DFT results

r2SCAN+rVV10 run on AsP3 (space group Cm) finished: elastic constant C44 = 51.9 GPa, elastic constant C55 = 34.4 GPa, elastic constant C66 = 27.3 GPa, elastic constant C15 = -19.2 GPa, elastic constant C25 = -6.9 GPa, elastic constant C35 = -44.9 GPa